Computed values

crystal  space group  case  theory  remark  result
C15 Ir2Y  Fd-3m, #227  hafnium at the yttrium position (Hf_Y), 1-in-8 replacement  r2SCAN  -  density of states within about 0.4 eV of the Fermi level 0.712 states/eV per atom
Al9AuCoCa  P-6m2, #187  -  r2SCAN  -  density of states within about 0.4 eV of the Fermi level 0.329 states/eV per atom
Al5Mo  P6_322, #182  neutral molybdenum vacancy (V_Mo), 48-atom host supercell  rev-vdW-DF2  -  density of states within about 0.4 eV of the Fermi level 0.242 states/eV per atom
Al3CuPt  P3m1, #156  biaxially strained by +2% in the (0001) plane  r2SCAN  doubtful  density of states within about 0.4 eV of the Fermi level 0.220 states/eV per atom
Pd2TiZrSi4  Pm, #6  neutral silicon vacancy (V_Si) (site 2 of 4), 32-atom host supercell  PBEsol  -  density of states within about 0.4 eV of the Fermi level 0.511 states/eV per atom
Sn3Si  P-4m2, #115  -  PBEsol  -  density of states within about 0.4 eV of the Fermi level 0.081 states/eV per atom
PdPtSi  C2/m, #12  indium at the palladium position (In_Pd), 1-in-8 replacement  PBEsol  -  density of states within about 0.4 eV of the Fermi level 0.473 states/eV per atom
TiVCN  R3m, #160  tin at the titanium position (Sn_Ti), doped with 25% tin  LAK  -  density of states within about 0.4 eV of the Fermi level 0.460 states/eV per atom
BiBa4AsSb2O12  I4/mmm, #139  -  PBE+D3(BJ)  -  density of states within about 0.4 eV of the Fermi level 0.075 states/eV per atom
Pd2SrAs2  P4/mmm, #123  indium at the palladium position (In_Pd), doped with 25% indium  r2SCAN  -  density of states within about 0.4 eV of the Fermi level 0.329 states/eV per atom
In2ScYN4  P4/mmm, #123  -  PBE  -  density of states within about 0.4 eV of the Fermi level 0.017 states/eV per atom
Ti2SiGe  P21/m  neutral Ti vacancy (site 4 of 4), 32-atom cell  r2SCAN  -  density of states within about 0.4 eV of the Fermi level 0.450 states/eV per atom
ZrHf2STe5  Cm, #8  -  optB88-vdW  -  density of states within about 0.4 eV of the Fermi level 0.245 states/eV per atom
Al3Co3NbTi  R-3m, #166  -  PBEsol  -  density of states within about 0.4 eV of the Fermi level 0.745 states/eV per atom
PtTiSe2Te2  P-3m1, #164  -  rev-vdW-DF2  -  density of states within about 0.4 eV of the Fermi level 0.586 states/eV per atom; spin polarisation near the Fermi level 20.87 %; largest spin moment on one atom 0.273 μB
Zn3Cu3P4  P-43m, #215  -  revTPSS  -  density of states within about 0.4 eV of the Fermi level 0.412 states/eV per atom